Compound  Symmetry  System  Method  Transverse speed of sound in a polycrystal [km/s]  Elastic Debye temperature [K]
Gd₃Ag₃Si₂Ge  P6̄2m  -  DFT-PBEsol  2.510  306.4
Sr4AsBr5  C2/m  -  DFT (r2SCAN)  1.699  169.1
SrCoNiP₂  F222  F222 ordering  MACE-MPA-0 (machine-learned potential)  2.453  317.6
chromium nitride  I4/mmm  -  DFT-PBEsol  4.696  764.6
TaCo  Cmcm  -  hybrid DFT (HSE06)  2.900  400.3
HfMn₂Ni₉  I4/mmm  ordered, space group I4/mmm, 67% unlike pairs  PET-OMat-S (machine-learned potential)  2.997  437.1
Hf₄FeCu₃  P4/mmm  -  DFT (r2SCAN)  2.038  267.6
MgPbZn₂Se₂S₂  Cm  -  DFT-PBEsol  1.602  190.3